monoclinic Bi6Se4S2Te3 (space group Cm) was studied in optB88-vdW (remark: doubtful: it includes the strain energy of another functional's geometry), where its energy of mixing from Bi2Se2Te and Bi2S2Te in the R3m structure equals 4.228 meV/atom.